DFT results

compound & case & theory & remark & result \\
\hline
a-InGaZnO$_{4}$ (cooling rate 3 K/ps) & In atom (neighbours O at 2.06, 2.11, 2.13, 2.20, 2.26 and 2.39 Å; nearest metal In at 3.07 Å; 5.12 Å from the defect) at an O vacancy (charge +1; the missing O was bonded to 1 In, 1 Ga and 2 Zn; nearest metals Ga at 1.8 Å, Zn at 2.1 Å, Zn at 2.5 Å, In at 2.6 Å and Ga at 3.5 Å) & r2SCAN & a learned potential made the glass; it may ionize in a larger cell; this form is never the stable one in HSE06 & net s spin on the atom (in its PAW sphere) 0.003 electrons; net p spin on the atom (in its PAW sphere) 0.002 electrons; net d spin on the atom (in its PAW sphere) 0.000 electrons \\
amorphous Ga-Zn-O with Ga:Zn = 1:1 & O atom (neighbours Ga at 1.81 Å (which has 3 O), Zn at 1.88 Å (4 O), Zn at 1.93 Å (5 O); 2.7 Å from the defect) at an O vacancy holding one H (charge 0; as H on metal; the missing O was bonded to 2 Ga and 1 Zn; nearest metals Zn at 1.8 Å, Ga at 1.9 Å, Zn at 2.5 Å, Ga at 2.8 Å and Ga at 3.3 Å) & r2SCAN & a learned potential made the glass; this form is never the stable one in HSE06 & net s spin on the atom (in its PAW sphere) 0.005 electrons; net p spin on the atom (in its PAW sphere) 0.053 electrons \\